First-principles data

Calculations on tetragonal VCu₂Ni (I-4m2) with RPA@PBEsol (remark: doubtful: it includes the strain energy of another functional's geometry) yield an excess enthalpy over a mechanical mixture of I4/mmm VNi₃ and I4/mmm VCu₃ of 31.62 meV per atom. Calculations on tetragonal V₂Cu₅Ni (P-4m2) with DFT-LDA (remark: doubtful: it includes the strain energy of another functional's geometry) yield an excess enthalpy over a mechanical mixture of I4/mmm VNi₃ and I4/mmm VCu₃ of 18.15 meV per atom.